First-principles data

the reaction PH* → H* + P* on Co(0001) by r2SCAN+rVV10//rev-vdW-DF2 (remark: not checked against measurements) => reaction energy at infinite separation of the adsorbed species -0.50 eV